First-principles data

reaction Rh(hfac)* + O* → Rh* + CF3C(O)2CHC(CF3)O* on Rh(111), hfac: hexafluoroacetylacetonate by r2SCAN+rVV10//rev-vdW-DF2 (remark: the same calculation in rev-vdW-DF2 missed its lab check; the saddle is only one stage's, and another may be higher; DFT didn't follow the whole path; the slab's lower magnetic state isn't used) -> transition-state energy relative to the separately adsorbed reactants 1.60 eV
reaction Sc(Me-amd)* + H* → Sc* + HMe-amd* on Al/Sc-terminated Al3Sc(111), HMe-amd: N,N'-dimethylacetamidine, Me-amd: N,N'-dimethylacetamidinate by r2SCAN+rVV10//rev-vdW-DF2 (remark: the same calculation in rev-vdW-DF2 missed its lab check; the saddle is only one stage's, and another may be higher; the barrier may be too low, as DFT didn't follow the whole path; DFT didn't follow the whole path) -> transition-state energy relative to the separately adsorbed reactants 2.63 eV
the reaction TiCl4* + H* → TiCl3* + HCl* on Al-terminated Al3Ti(110) by rev-vdW-DF2 (remark: this method missed its lab check) -> transition-state energy relative to the separately adsorbed reactants 1.89 eV
elementary step MoCl$_5$* + Si* → MoCl$_4$* + SiCl* on Mo(321) by r2SCAN+rVV10//rev-vdW-DF2 (remark: the same calculation in rev-vdW-DF2 missed its lab check; the barrier may be far too high, as the path may not begin at the reactant's lowest pose; only an estimate, as no saddle converged) -> transition-state energy relative to the separately adsorbed reactants 2.35 eV
Me-amd* + CH$_3$CH$_2$OH* → HMe-amd* + CH$_3$CH$_2$O* on the Cu(111) surface, HMe-amd: N,N'-dimethylacetamidine, Me-amd: N,N'-dimethylacetamidinate by rev-vdW-DF2 (remark: this method missed its lab check) -> transition-state energy relative to the separately adsorbed reactants 0.00 eV
elementary step CCHCCHO* + O* → CCHCCO* + OH* on Ru(10-15) by optB88-vdW//rev-vdW-DF2 (remark: the same calculation in rev-vdW-DF2 missed its lab check; a much lower path may exist) -> transition-state energy relative to the separately adsorbed reactants 2.27 eV
WCl$_5$* + Si* -> WCl$_4$* + SiCl* step on the Si-terminated tetragonal WSi$_2$(112) slab by rev-vdW-DF2 (remark: this method missed its lab check; a lower path, on which other bonds change too, may exist; a reactant or product has no intact minimum) -> transition-state energy relative to the separately adsorbed reactants 1.00 eV
the reaction ZrCp2* + H* → Zr(Cp)* + CpH* on Si-terminated ZrSi2(021) (axes c < a < b) by optB88-vdW//rev-vdW-DF2 (remark: the same calculation in rev-vdW-DF2 missed its lab check; the path may rise further; only an estimate, as no saddle converged) -> transition-state energy relative to the separately adsorbed reactants 1.84 eV
elementary step WHF$_5$* + H* → WF$_5$* + H$_2$* on W(110) by optB88-vdW//rev-vdW-DF2 (remark: the same calculation in rev-vdW-DF2 missed its lab check; only an estimate, as no saddle converged) -> transition-state energy relative to the separately adsorbed reactants 0.61 eV
reaction NiHCl* + H* → NiCl* + H$_2$* on the Al/Ni-terminated NiAl(110) surface by RPBE//rev-vdW-DF2 -> transition-state energy relative to the separately adsorbed reactants 0.90 eV
step NiCl$_2$* + H* → NiCl* + HCl* on the Ni-terminated δ-Ni$_2$Si(100) surface (axis setting b < a < c) by RPBE//rev-vdW-DF2 (remark: the saddle has no imaginary mode on a rigid slab) -> transition-state energy relative to the separately adsorbed reactants 1.02 eV
reaction Ti(N(CH3)2)2* + H* → Ti(N(CH3)2)* + HN(CH3)2* on Al-terminated γ-TiAl(110) by rev-vdW-DF2 (remark: this method missed its lab check; the saddle is only one stage's, and another may be higher; DFT didn't follow the whole path) -> transition-state energy relative to the separately adsorbed reactants 1.72 eV
Ir(CH$_2$CHCHCH$_2$)* + O* → Ir* + CH$_2$CHCHCH$_2$O* on Ir(211) by RPBE//rev-vdW-DF2 (remark: the saddle is only one stage's, and another may be higher; a much lower path may exist; DFT didn't follow the whole path) -> transition-state energy relative to the separately adsorbed reactants 3.11 eV
the reaction Ta(NH2)F5* + H* → Ta(NH2)F4* + HF* on N-terminated ε-TaN(10-11) by rev-vdW-DF2 (remark: this method missed its lab check; a bond is so stretched that an adsorbate may be little more than its pieces; freeing the products takes more than this barrier; the barrier may be far too high, as the path may not begin at the reactant's lowest pose; the path may not begin at the reactant's pose; only an estimate, as no saddle converged; a reactant or product has no intact minimum) -> transition-state energy relative to the separately adsorbed reactants 1.52 eV
reaction Ti(CH$_3$)(NH)Cl$_3$* + H* → Ti(NH)Cl$_3$* + CH$_4$* on the N/Ti-terminated TiN(100) surface by RPBE//rev-vdW-DF2 -> transition-state energy relative to the separately adsorbed reactants 1.10 eV
reaction TaCl$_5$* + SiCl$_3$* → TaCl$_4$* + SiCl$_4$* on the Si-terminated TaSi$_2$(10-12) surface by r2SCAN+rVV10//rev-vdW-DF2 (remark: the same calculation in rev-vdW-DF2 missed its lab check; the surface itself rearranges; the barrier may be far too high, as the path may not begin at the reactant's lowest pose; further bonds break past the saddle) -> transition-state energy relative to the separately adsorbed reactants 1.64 eV
H$_2$O(a) + Br(a) → HBr(a) + OH(a) on tetragonal MoSi$_2$(112) (Si-terminated) by r2SCAN+rVV10//rev-vdW-DF2 (remark: the same calculation in rev-vdW-DF2 missed its lab check; a lower minimum lies just before the saddle; the top lies below the separated reactants or products) -> transition-state energy relative to the separately adsorbed reactants 0.31 eV
elementary step CH$_2$C(C)NCHC* + O* → CHC(C)NCHC* + OH* on Ni(111) by RPBE//rev-vdW-DF2 -> transition-state energy relative to the separately adsorbed reactants 1.35 eV
reaction H2* + Cl* → HCl* + H* on Al-terminated θ-CuAl2(001) by RPBE//rev-vdW-DF2 -> transition-state energy relative to the separately adsorbed reactants 1.59 eV
reaction MoCl* + H* → Mo* + HCl* on Mo/N-terminated β-Mo2N(001) by optB88-vdW//rev-vdW-DF2 (remark: the same calculation in rev-vdW-DF2 missed its lab check) -> transition-state energy relative to the separately adsorbed reactants 2.84 eV
reaction H$_2$O* + Cl* → HCl* + OH* on the Ni/Si-terminated NiSi(111) surface by r2SCAN+rVV10//rev-vdW-DF2 (remark: the same calculation in rev-vdW-DF2 missed its lab check; the top lies below the separated reactants or products) -> transition-state energy relative to the separately adsorbed reactants 0.59 eV
reaction IrH(PF$_3$)$_4$* + H* → Ir(PF$_3$)$_4$* + H$_2$* on the Al/Ir-terminated IrAl(110) surface by rev-vdW-DF2 (remark: this method missed its lab check; only an estimate, as no saddle converged) -> transition-state energy relative to the separately adsorbed reactants 2.16 eV
reaction tmeda* + O* → CH3N(CH3)CH2CHN(CH3)CH3* + OH* on Co(0001), tmeda: tetramethylethylenediamine by RPBE//rev-vdW-DF2 (remark: a lower path, on which other bonds change too, may exist) -> transition-state energy relative to the separately adsorbed reactants 1.60 eV
reaction MoF$_6$* + SiH$_3$* → MoF$_5$* + SiH$_3$F* on the Si-terminated Mo$_3$Si(110) surface by RPBE//rev-vdW-DF2 (remark: DFT didn't follow the whole path; further bonds break past the saddle) -> transition-state energy relative to the separately adsorbed reactants 1.07 eV
the reaction H2O* + O* → 2 OH* on Si-terminated NiSi2(111) by rev-vdW-DF2 (remark: this method missed its lab check) -> transition-state energy relative to the separately adsorbed reactants 0.00 eV
the reaction SiH4* + F* → SiH3* + HF* on Si-terminated C49-TiSi2(021) (axes a < c < b) by r2SCAN+rVV10//rev-vdW-DF2 (remark: the same calculation in rev-vdW-DF2 missed its lab check; a lower path, on which other bonds change too, may exist) -> transition-state energy relative to the separately adsorbed reactants 1.47 eV
*Si$_2$H$_6$ + *I → *SiH$_3$SiH$_2$ + *HI over Si-terminated TiSi(210) (cell axes b < c < a) by rev-vdW-DF2 (remark: this method missed its lab check; an adsorbate has partly split; the barrier may be far too high, as the path may not begin at the reactant's lowest pose; only an estimate, as no saddle converged) -> transition-state energy relative to the separately adsorbed reactants 2.04 eV
reaction RuCl(CO)$_3$* + AlH$_3$Cl* → RuHCl(CO)$_3$* + AlH$_2$Cl* on the Al-terminated RuAl(100) surface by optB88-vdW//rev-vdW-DF2 (remark: the same calculation in rev-vdW-DF2 missed its lab check; only an estimate, as no saddle converged) -> transition-state energy relative to the separately adsorbed reactants 1.07 eV